| crystal | symmetry | theory | result |
|---|---|---|---|
| Ga3P2As | Imm2 | r2SCAN+D3(BJ)-ATM | static dielectric constant 11.9 |
| Pb₂AlNbO₆ | P4/mmm | SevenNet-l3i5 (machine-learned potential) | volume 12.7 Å³/atom |